Crystal & Symmetry & Case & Functional & Remark & Result \\
\hline
Ca4GeS5 & I4 & - & PBEsol & doubtful & electron effective mass 0.44 mₑ \\
triclinic Ba$_7$SrGe$_4$As$_8$ & P1 & - & r2SCAN & - & average volume per atom 31.3 Å³/atom \\
AsSe$_2$ & - & 2D sheet & HSE06 & - & valence band maximum below the vacuum level 5.41 eV \\
K$_2$Li$_2$SnTe$_4$ & - & (110) slab, thickness t ≈ 9 Å (ordered-cell indices), S substitution at the outermost Te sites & N12-SX & - & calculated band gap E$_g$ 2.37 eV \\
orthorhombic Ca$_2$MgO$_3$(001) surface & Immm & film 9.8 angstroms in thickness & SevenNet-l3i5+D3(BJ) (machine-learned potential) & - & surface energy per unit area 1.72 J/m² \\
trigonal LaPtSn & P31m & neutral V$_\text{Sn}$ defect, 27-atom simulation cell & r2SCAN & - & mean outward relaxation of the nearest neighbours around the defect 0.010 Å; maximum host-atom displacement 0.221 Å \\
tetragonal Y$_2$Sc$_2$Ge$_2$N & I4/mmm & neutral C$_\text{i}$ defect, 35-atom simulation cell & r2SCAN-L & - & near-Fermi-level density of states (DOS, window half-width ≈ 0.4 eV) 0.501 states/eV per atom \\
monoclinic Zr$_6$B$_3$N$_2$ & C2/m & - & HSE06 & - & calculated band gap E$_g$ 0.00 eV \\
monoclinic Hf$_2$Ta$_4$C$_5$ & C2/m & Si$_\text{C}$ defect (next to 6 Hf), site fraction 1/15 & PET-OMAD-S (machine-learned potential) & - & substitutional energy 1.20 eV \\
trigonal ScTi$_7$In$_2$C$_4$P$_2$ & P3m1 & middle dopant pair & PBEsol & - & near-Fermi-level density of states (DOS, window half-width ≈ 0.4 eV) 0.506 states/eV per atom \\
L12 VPd$_3$ & - & Bi$_\text{V}$ defect, site fraction 1/8 & PBEsol+DMFT & not the ground state & max. long-lived d moment (PM state) 2.079 μB; largest instantaneous d-shell moment m$_{inst}$ 2.617 μB \\
tetragonal NbRu$_5$Si$_4$(110) surface & P4/mmm & film 8.2 angstroms in thickness & HSE06 & - & work function 4.83 eV \\